Q: What does PBE+D3 give for a 2D sheet of MgH₄ZnO₄ (space group P2/m, No. 10) (thickness 1 layer)?
A: The electron affinity is 1.39 eV.

Task: estimate the GGA-PBEsol result for the diamond cubic silicon(001) surface (space group Fd3̄m, No. 227) (H-capped slab of thickness 9.5 Å).
Answer: electron affinity 3.87 eV

Task: estimate the GGA-PBEsol result for the wurtzite gallium antimonide(112̄0) surface (6.5 Å thick).
Answer: electron affinity 4.49 eV
As measured, GaSb (F-43m) has an electron affinity of 4.06 eV (approximate value).

Task: estimate the GGA-PBE result for the (110) surface of Cs2SnBr2I4 (space group Imm2) (20.6 Å film).
Answer: electron affinity 5.11 eV

Q: What does HSE06@PBE give for the ZnHgS₂(112̄0) surface (space group P3m1, No. 156) (3.9 Å thick)?
A: The electron affinity is 3.57 eV.

Q: What does PBE+D3(BJ) give for a sheet of MgSn5O6 (space group Cm) (1 layer) (remark: doubtful)?
A: The electron affinity is 2.67 eV.

Task: estimate the r2SCAN meta-GGA result for a sheet of BiTeCl (space group P63mc) (3 layers) (remark: doubtful).
Answer: electron affinity 3.89 eV

Task: estimate the GGA-PBEsol result for a 2D sheet of PtSTe (remark: doubtful).
Answer: electron affinity 5.38 eV

Task: estimate the BLYP result for the GaInTe₂(112̄0) surface (space group R3̄m, No. 166) (4.2 Å thick).
Answer: electron affinity 4.45 eV

Q: What does GGA-PBE give for the (11-20) surface of In3AsSb2 (space group P3m1) (6.8 Å film)?
A: The electron affinity is 4.28 eV.

Task: estimate the DFT-LDA result for the GaInPSb(112̄0) surface (space group P3m1, No. 156) (4.2 Å thick).
Answer: electron affinity 3.95 eV

Q: What does PBE0@PBE give for the (112̄0) face of ZnSiN₂ (zinc silicon nitride) (space group P3m1, No. 156) (7.7 Å thick)?
A: The electron affinity is 3.41 eV.

Task: estimate the GGA-PBEsol result for the Si₅C(100) surface (space group I4̄m2, No. 119) (H-capped slab of thickness 3.6 Å).
Answer: electron affinity 3.48 eV

Q: What does DFT-LDA give for a 2D sheet of WS₂ (tungsten disulphide)?
A: The electron affinity is 4.15 eV.

Q: What does optB88-vdW give for a 2D sheet of Sb₂Te₃ (antimony(III) telluride) (space group R3̄m, No. 166) (thickness 1 layer)?
A: The electron affinity is 4.40 eV.

Task: estimate the r2SCAN meta-GGA result for the beta-manganese pyrovanadate(010) surface (8.5 Å thick).
Answer: electron affinity 4.41 eV
Experiment gives Mn2V2O7 (phase not stated) an electron affinity of 3.9 eV (film, n-type, undoped, UPS and optical gap).

Task: estimate the HSE06 hybrid DFT result for the indium(III) antimonide-I(110) surface (13.7 Å thick).
Answer: electron affinity 3.62 eV
When the (110) surface of InSb (F-43m) is measured, the electron affinity is 4.59 eV (single crystal, (110) face, photoelectric threshold minus gap).

Task: estimate the PBE+D3 result for the w-indium(III) nitride(101̄0) surface (12.3 Å thick).
Answer: electron affinity 4.79 eV
Experiment gives InN (P63mc) an electron affinity of 5.8 eV (approximate value).

Q: What does PBE0@PBE give for the Zn₂CdTe₃(112̄0) surface (space group P3m1, No. 156) (6.5 Å thick)?
A: The electron affinity is 3.16 eV.

Task: estimate the rVV10 result for the t-hafnia(100) surface (7.2 Å thick).
Answer: electron affinity 2.40 eV
When HfO2 (phase not stated) is measured, the electron affinity is 2.7 eV.

Task: estimate the GGA-PBEsol result for the (110) surface of Mg4ZnO5 (space group C2/m) (11.3 Å film).
Answer: electron affinity 3.26 eV

Q: What does HSEsol give for a 2D sheet of MoWTe₂S₂?
A: The electron affinity is 3.63 eV.

Task: estimate the GGA-PBE result for the Föppl-structure lithium peroxide(112̄0) surface (7.9 Å thick).
Answer: electron affinity 2.67 eV

Task: estimate the r2SCAN meta-GGA result for the AlSc₂N₃(001) surface (space group I4/mmm, No. 139) (19.6 Å thick).
Answer: electron affinity 2.69 eV